DFT results

Crystal	System	Method	Remark	Gibbs energy of the sixth intermediate relative to the separated reactants (with the bond whole and a new group other than water on the metal after the oxidant has split, 25 °C) [kJ/mol]	Gibbs energy of the seventh transition state relative to the separated reactants (Cd-O forms and Cd-Te breaks, 25 °C) [kJ/mol]	Gibbs free energy of the product complex relative to the separated reactants at 25 °C [kJ mol⁻¹]
wet chemical oxidation of the Cd-Te bond in CdTe (cluster model Cd(OH)(H2O)2-TeH) by aqueous H2O2	3 further explicit waters, etchant at 1 mol/L, multistep oxidation	PBE0-D3(BJ)/SMD//B3LYP-D4	this method missed its lab check; a structure keeps a stray imaginary mode; includes the metal's uptake of water; the metal may hold too few waters	-186.3	-150.9	-164.4